Relaxed structures from a DFT study of these cases:
- bulk wurtzite AlN; stress-free
- bulk CsCl-type RhAl; stress-free
- a shorted capacitor of wurtzite AlN (0001) between RhAl(110) electrodes; 8 cation planes thick, CsCl-type RhAl strained to fit the film, abrupt single-domain model

They can include metastable forms, forms that only their symmetry keeps from distorting, and reference structures, such as a clean host or a free molecule. Many lattices were held, and may come from another functional. Learned potentials proposed many of the starting structures, and made any amorphous part.

A periodic stack of film and electrode (110 Al, 80 N and 30 Rh atoms), relaxed in r2SCAN+rVV10 with its third lattice vector free:
220
Lattice="0 5.3705 0 -15.5034 0 0 0.8474 1.3959 30.5505" pbc="T T T"
Al -15.471 0.102 0.05
Al -13.933 2.735 0.001
Al -1.485 2.758 0.001
Al -4.547 2.64 0.068
Al -3.07 5.355 0.071
N -7.69 2.655 1.824
N -13.918 2.721 1.9
N -10.812 2.69 1.886
N -1.476 2.707 1.913
N -6.154 5.346 1.885
N -12.342 5.384 1.867
N -9.249 5.368 1.879
N 0.041 5.401 1.925
N -4.586 2.674 1.952
N -3.042 5.38 1.959
Al -9.238 3.566 2.435
Al -13.889 0.919 2.464
Al -10.797 0.899 2.462
Al -7.697 0.883 2.459
Al -4.611 0.88 2.503
Al -1.503 0.924 2.516
Al -12.351 3.6 2.466
Al -6.158 3.559 2.467
Al -3.037 3.584 2.509
Al 0.051 3.609 2.51
N -9.242 3.578 4.347
N -13.895 0.909 4.369
N -10.798 0.899 4.364
N -7.699 0.896 4.361
N -4.608 0.89 4.398
N -1.497 0.911 4.407
N -12.348 3.592 4.368
N -6.158 3.577 4.371
N -3.046 3.583 4.404
N 0.054 3.597 4.4
Al -10.795 2.692 4.941
Al -9.249 5.368 4.94
Al -13.894 2.697 4.961
Al -7.702 2.682 4.955
Al -4.604 2.686 4.964
Al -1.496 2.698 4.986
Al -12.348 5.38 4.954
Al -6.157 5.365 4.963
Al -3.05 5.376 4.975
Al 0.059 5.388 4.972
N -10.798 2.691 6.846
N -9.248 5.371 6.844
N -13.898 2.692 6.86
N -7.701 2.686 6.854
N -4.602 2.69 6.864
N -1.497 2.694 6.879
N -12.349 5.378 6.854
N -6.153 5.371 6.861
N -3.049 5.377 6.872
N 0.056 5.381 6.868
Al -13.897 0.903 7.444
Al -10.796 0.9 7.429
Al -7.701 0.897 7.437
Al -4.602 0.9 7.446
Al -12.347 3.586 7.435
Al -9.249 3.584 7.434
Al -6.151 3.582 7.444
Al 0.056 3.589 7.447
Al -1.498 0.901 7.451
Al -3.052 3.586 7.451
N -13.898 0.901 9.342
N -10.795 0.899 9.331
N -7.698 0.899 9.337
N -4.599 0.901 9.347
N -1.499 0.899 9.349
N -12.348 3.584 9.336
N -9.246 3.585 9.336
N -6.148 3.585 9.342
N 0.054 3.586 9.346
N -3.051 3.587 9.35
Al -13.9 2.69 9.926
Al -10.797 2.689 9.913
Al -7.695 2.689 9.921
Al -4.599 2.691 9.935
Al -1.5 2.691 9.928
Al -12.347 5.375 9.914
Al -9.246 5.376 9.919
Al -6.148 5.374 9.926
Al -3.05 5.376 9.936
Al 0.053 5.377 9.928
N -13.901 2.69 11.825
N -10.794 2.687 11.813
N -7.692 2.691 11.821
N -4.601 2.694 11.837
N -1.501 2.692 11.824
N -12.343 5.375 11.812
N -9.242 5.376 11.822
N -6.149 5.377 11.824
N -3.051 5.378 11.839
N 0.053 5.38 11.824
Al -13.894 0.895 12.402
Al -10.796 0.897 12.393
Al -7.69 0.905 12.404
Al -4.606 0.904 12.42
Al -1.496 0.906 12.415
Al -12.345 3.585 12.392
Al -9.243 3.582 12.388
Al -6.149 3.594 12.421
Al -3.046 3.585 12.42
Al 0.045 3.589 12.404
N -13.882 0.89 14.299
N -10.786 0.892 14.299
N -7.691 0.912 14.312
N -4.617 0.908 14.32
N -1.495 0.908 14.314
N -12.338 3.58 14.284
N -9.242 3.576 14.289
N -6.16 3.604 14.324
N -3.047 3.583 14.322
N 0.041 3.593 14.297
Al -13.907 2.696 14.844
Al -9.235 5.368 14.841
Al -10.793 2.681 14.873
Al -7.695 2.696 14.915
Al -4.611 2.702 14.903
Al -1.492 2.691 14.921
Al -12.329 5.36 14.888
Al -6.156 5.385 14.948
Al -3.057 5.386 14.884
Al 0.059 5.381 14.896
N -13.918 2.699 16.712
N -10.766 2.723 16.757
N -7.754 2.7 16.819
N -4.634 2.727 16.796
N -1.49 2.687 16.844
N -12.305 5.344 16.794
N -3.084 5.385 16.767
N 0.082 5.401 16.794
N -6.212 5.407 16.87
Al -13.842 0.936 17.334
Al -9.259 3.783 17.297
Al -7.84 0.896 17.443
Al -4.609 0.941 17.45
Al -12.38 3.512 17.384
Al -3.055 3.597 17.363
Al -1.513 0.859 17.45
Al -6.184 3.586 17.508
Al 0.08 3.615 17.462
Al -10.971 1.042 17.646
Rh -9.401 5.452 19.407
Rh -12.277 1.907 19.732
Rh -4.147 1.739 19.85
Al -9.728 2.837 19.844
Al -1.644 2.664 19.885
Rh -14.714 3.641 19.896
Al -4.195 4.423 19.905
Al -12.233 4.612 19.905
Rh -1.705 5.367 19.852
Al -14.759 0.916 19.955
Rh -6.742 3.504 19.985
Al -6.784 6.271 20.11
Al -10.929 1.007 21.761
Rh -8.604 2.058 21.839
Al -8.437 4.546 21.771
Al -13.411 2.743 21.902
Al -5.329 2.683 21.863
Rh -10.947 3.737 21.861
Al -0.432 4.506 21.89
Rh -5.227 5.233 21.941
Al -2.879 6.262 21.89
Rh -0.399 1.809 21.989
Rh -2.854 3.554 21.959
Rh -13.402 5.454 21.954
N -7.186 5.935 22.004
Rh -6.786 3.588 23.793
Al -6.881 6.4 23.838
Rh -4.221 1.786 23.911
Rh -12.11 1.878 23.934
Al -9.584 2.841 23.937
Rh -14.668 3.622 23.943
Rh -9.675 5.509 23.861
Al -1.687 2.676 24.019
Al -4.196 4.478 24.008
Al -12.099 4.55 23.974
Rh -1.657 5.382 23.968
Al -14.641 6.279 24.017
Al -8.166 4.587 25.722
Rh -8.249 1.885 25.853
Al -13.404 2.743 25.904
Al -5.56 2.794 25.881
Rh -2.985 3.603 25.928
Rh -5.615 5.564 25.916
Rh -0.426 1.709 26.038
Rh -10.779 3.655 25.988
Al -0.451 4.433 26.019
Rh -13.306 5.376 25.997
Al -3.009 6.285 25.977
Al -10.772 6.355 26.044
Rh -6.904 3.759 27.656
Rh -9.128 5.304 27.844
Rh -12.367 1.996 27.898
Rh -4.121 2.034 27.898
Rh -14.673 3.47 27.857
Rh -1.928 5.221 27.938
Al -6.861 1.31 28.034
Al -9.66 2.572 28.056
Al -11.754 4.752 28.085
Al -4.589 4.791 28.103
Al -14.669 5.919 28.073
Al -1.518 2.53 28.186
N -6.842 2.163 29.852
N -9.916 2.319 29.939
N -5.219 4.906 29.944
N -14.61 5.104 29.916
N -13.062 2.343 30.036
N -0.717 2.353 29.988
N -11.535 4.976 29.962
N -8.408 4.955 29.987
N -3.743 2.271 30.055
N -2.196 4.992 30.084
Al -6.834 4.016 30.438
Al -11.501 1.425 30.499
Al -9.956 4.098 30.535
Al -8.409 6.73 30.531
Al -5.265 6.713 30.525
